Calculated properties

With DFT (r2SCAN), we obtain for CaCoC [P-1] a Co–C nearest-neighbor distance of 1.82 angstrom and a Ca–C nearest-neighbor distance of 2.53 angstrom.
Calculations on Zr3NiAl3Si2 [P-62m] with DFT (r2SCAN) yield a Ni–Al nearest-neighbor distance of 2.49 angstrom, an Al–Si nearest-neighbor distance of 2.60 angstrom and a Zr–Ni nearest-neighbor distance of 2.65 angstrom.